Computed values

* bond-breaking step that turns adsorbed Al(C₂H₅)₂Br into adsorbed Al(C₂H₅)₂ plus bromine adatom on Al/Sc-terminated Al₃Sc(111): r²SCAN+rVV10//rev-vdW-DF2 (remark: this method puts whole depositions too far uphill) energy of reaction with all species adsorbed separately -0.20 eV
* zinc-blende silicon carbide, substitutional Zr impurity at the C site (Zr_C), +2 charge state, Zr relaxes to an interstitial-like position next to the vacated site: PBEsol (partly with r²SCAN force constants) + T-matrix (remark: not checked against measurements; the defect's scattering is probably a little low; a weak resonance can come from the cell's size; from a small supercell, whose images affect the defect strongly) resonance frequency for phonon scattering 4.7 THz
* zirconium nitride (ZrN) [#225], Si diffusing interstitially: PBEsol on r²SCAN geometries (remark: not checked against measurements; a lower path may be missing) activation energy for migration in three dimensions 2.80 eV, transition-state solution energy of Si, highest saddle, vs. elemental bulk Si 9.98 eV, migration barrier for purely interstitial diffusion, without occupying a host lattice site 1.49 eV
* polar o-phase (Pca21) HfO₂ (001) film with 6 layers of metal ions and vacuum on both sides, polar direction c, 1×2 lateral cell, positive face capped with 2 OH⁻ and negative face with 2 H⁺, 1 Mg atoms on the Hf sublattice and 1 vacant O site per 52 Å² cell, dopants confined to the outermost cation layer of the positive-polarity face: LDA on r²SCAN+rVV10 geometries (remark: not checked against measurements) solution energy (taking up rock-salt MgO and giving off monoclinic HfO2) 0.477 eV per Mg
* aqueous oxidation of the Si-Si bond of Si(AsH2)(SiH3)(OH)-SiH3 (a cluster model of silicon with arsenic) by H2O2, 3 extra explicit H2O, [etchant] = 1 M, multistep oxidation pathway: PBE0-D3(BJ)/SMD//B3LYP-D4 (remark: this method missed its lab check; the change with temperature is unreliable) base-10 logarithm of the per-bond Eyring rate in s⁻¹ at 80 °C and an etchant concentration of 1 mol L⁻¹ -3.1
* polar orthorhombic (Pca21) Hf₀.₂₅Zr₀.₇₅O₂ with Ca on 3.12% of the cation sites and compensating vacancies on 1.56% of the O sites, stress-free, one Zr₂₄Hf₇CaO₆₃ SQS, monodomain, 1 = long axis, 3 = polarization direction with fluorite as the nonpolar reference: PBEsol (remark: not checked against measurements) e33 -1.34 C/m2, e31 -1.25 C/m2, e32 -1.64 C/m2, e15 -0.20 C/m2, e24 0.71 C/m2
* c-boron phosphide, C interstitial (Cᵢ), +1 charge state with 1 unpaired e⁻, excluding scattering by free carriers: PBEsol (partly with r²SCAN force constants) + T-matrix and Boltzmann transport (remark: the same calculation in r2SCAN missed its lab check on dopants that give free carriers; leaves out scattering by the defect's spin or reorientation; from a small supercell, whose images affect the defect strongly) lattice thermal conductivity (LTC) with 1 × 10^17 defects/cm^3 at T = 300 K 493 W/m-K, κ_lat(300 K) at a defect concentration of 1×10¹⁸ cm⁻³ 472 W/m-K, phonon contribution to the thermal conductivity at 300 K with 1 × 10¹⁹ defects per cm³ 360 W/m-K, κL at 300 K with 1 × 10²⁰ defects/cm³ 179 W/m-K, κph (T = 300 K, n_def = 1 × 10²¹ cm⁻³) 65.6 W/m-K
* β-Si3N4 [P63/m], interstitial Ta, charge 0, spin 1/2, about S6 symmetry, nucleus: N with 3 Si at 1.75 to 1.76 Å and 1 Ta at 2.44 Å, 2.44 Å from the atom with the most spin, mean of 6 alike: r²SCAN on HSE06 geometries (remark: in a test radical the isotropic part was over 25% off the all-electron value) isotropic part of the nitrogen-14 hyperfine tensor -0.38 MHz, nitrogen-14 anisotropic hyperfine parameter (A∥ − a)/2 0.24 MHz
* ordered Hf₀.₅Zr₀.₅O₂ [#7], substitutional F impurity at the O site complexed with a substitutional Al impurity at the Hf site (F_O–Al_Hf), ordered alloy, lowest-energy configuration for each charge state: r2SCAN (remark: not checked against measurements) P_min (q = -2, EF at VBM), lowest principal value of the elastic dipole tensor Pij (P > 0 for expansion) 0.6 eV, elastic dipole tensor, middle principal component, q = -2, EF at VBM, positive if the defect expands the lattice 4.8 eV, largest elastic dipole eigenvalue at charge -2, Fermi energy at the valence-band maximum (positive if the lattice expands) 9.5 eV
* the aqueous cleavage of the Si-N bond of Si(OSiH3)2(OH)-NHSiH3 (a cluster model of silicon oxynitride) by water (helped by H3PO4), 3 further explicit waters, etchant at 1 mol/L, associative path: LC-ωPBE-D3(BJ)/SMD//B3LYP-D4 (remark: this method missed its lab check; the change with temperature is unreliable; ωB97M-V's Si-N barriers are far below those from measured etch rates) base-10 logarithm of the per-bond Eyring rate in s⁻¹ at 80 °C and an etchant concentration of 1 mol L⁻¹ 2.7, base-10 logarithm of the per-bond Eyring rate in s⁻¹ at 160 °C and an etchant concentration of 1 mol L⁻¹ 2.6
* hydroxylated anatase TiO₂(001), with 4.7 terminal OH per nm², after replacing 3.1 OH per nm² by Cl, 1.28 nm² surface cell: r²SCAN+rVV10 Q_Bader (mean) of added Cl bound to 1 Ti -0.56 e, mean Cl-Ti bond length for added Cl bonded to 1 Ti 2.255 Å
* OH-covered Cu₂O(100) (5.6 bridging OH per nm²), a model for native Cu oxide, reaction [C2H3O2]* + MoCl5 → Cl* + [C2H3O2]MoCl4* at a full inhibitor layer of acetic acid (bound by AcOH + OH* → C2H3O2* + H2O; 5.6 per nm²), less one molecule per cell,, 1.43 nm² supercell: rev-vdW-DF2//r²SCAN+rVV10 (remark: not checked against measurements; in the adsorbed product the ligand only bridges to the surface) reaction energy from the separated reactants to the adsorbed products -0.99 eV